Calculated properties

| crystal | space group | system | method | net spin moment [Bohr magnetons per atom] |
|---|---|---|---|---|
| NiWO4 | P2/c | at 4 GPa | PBEsol | 0.3 |
| ZnIr2Fe | P4/mmm | (001) plane strained biaxially by +3%, remaining dimensions unchanged | r²SCAN+SOC | 0.0 |